According to DFT-r2SCAN, a (10-10) slab of YTaN2 (yttrium tantalum nitride) (P6_3/mmc, no. 194) has a surface energy per unit area of 2.06 J/m2. At the DFT-r2SCAN level, Sc2Mg3Pb3 intermetallic (P6_3/mcm, no. 193) shows a formation enthalpy of -0.32 eV/atom. According to DFT-r2SCAN, TaAsO5 (Ama2) has a formation enthalpy of -2.20 eV/atom. According to r²SCAN+rVV10, Sc3CNCl2 (R3m) has a mass density of 3.45 g cm⁻³, an energy relative to the most stable decomposition products of 55 meV/atom and a cohesive energy (E_coh) of 5.90 eV/atom. According to r²SCAN+U, the (10-3) surface of monoclinic WO2 (P21/c) has a surface energy per unit area of 1.72 J/m2. According to DFT-r2SCAN, a (100) slab of ZrTi5N4 (zirconium titanium nitride) (C2/m, no. 12) has a non-dissociative H2O adsorption energy with the r2SCAN functional of -0.86 eV. According to r²SCAN+rVV10, KBi2 intermetallic (P4/nmm, no. 129) has a formation enthalpy of -0.24 eV/atom. At the r²SCAN+rVV10 level, HgZn3 intermetallic (P6_3/mmc, no. 194) shows a shear modulus G of 33 GPa and an E of 84 GPa. According to DFT-r2SCAN, the (102) surface of Ba3Sn2RuO9 (P4/mmm) has a WF of 3.91 eV. At the DFT-r2SCAN level, TaAgAl intermetallic (Cmme, no. 67) shows a shear modulus G of 46 GPa and an E of 124 GPa. According to DFT-r2SCAN, CuTaF6 (R-3) has a formation enthalpy of -2.92 eV/atom. At the r²SCAN+U level, MgV2Si4O10(OH)F (P1) shows a volume per atom of 11.6 Å³/atom.